Q: What does r2SCAN + SOC give for n-type conduction in orthorhombic CaO6SrTi2 (Pmc21, no. 26)?
A: The Seebeck coefficient at 900 K (doping 1e+18 per cm³) is -789 μV/K, the Seebeck coefficient at 900 K (doping 1e+19 per cm³) is -591 μV/K, the Seebeck coefficient at 900 K (doping 1e+20 per cm³) is -394 μV/K and the Seebeck coefficient at 900 K (doping 1e+21 per cm³) is -206 μV/K.

Task: estimate the HSE06 + SOC result for n-type conduction in monoclinic AsPSnZn (Cc, no. 9).
Answer: Seebeck coefficient at 900 K (doping 1e+18 per cm³) -391 μV/K, Seebeck coefficient at 900 K (doping 1e+19 per cm³) -236 μV/K and Seebeck coefficient at 900 K (doping 1e+20 per cm³) -184 μV/K

Task: estimate the HSE06 + SOC result for hole carriers in orthorhombic rubidium platinocyanide (Imma, no. 74).
Answer: Seebeck coefficient at 900 K (doping 1e+18 per cm³) 701 μV/K, Seebeck coefficient at 900 K (doping 1e+19 per cm³) 503 μV/K, Seebeck coefficient at 900 K (doping 1e+20 per cm³) 303 μV/K and Seebeck coefficient at 900 K (doping 1e+21 per cm³) 88 μV/K

Task: estimate the HSE06 + SOC result for hole carriers in orthorhombic La2STe2 (Cmc21, no. 36).
Answer: Seebeck coefficient at 900 K (doping 1e+18 per cm³) 707 μV/K, Seebeck coefficient at 900 K (doping 1e+19 per cm³) 509 μV/K, Seebeck coefficient at 900 K (doping 1e+20 per cm³) 313 μV/K and Seebeck coefficient at 900 K (doping 1e+21 per cm³) 135 μV/K